clean Cu(111) versus NH₂-terminated AlN(0001) with one quarter of the top Al atoms carrying NH₃ instead, initial uptake of (cyclopentadienyl)trimethoxohafnium with no inhibitor, at 10 Pa precursor by transition-state theory on rev-vdW-DF2//r2SCAN+rVV10 (no better than guessing on published processes) (remark: this method missed its lab check on sticking probabilities; first steps on ideal surfaces, not a film's selectivity; this approach missed its lab check on selectivity; uptake on AlN may be too low) -> log10 of the uptake rate on Cu(111) over that on AlN (150 °C) 11.0, log10 of the uptake rate on Cu(111) over that on AlN (250 °C) 9.2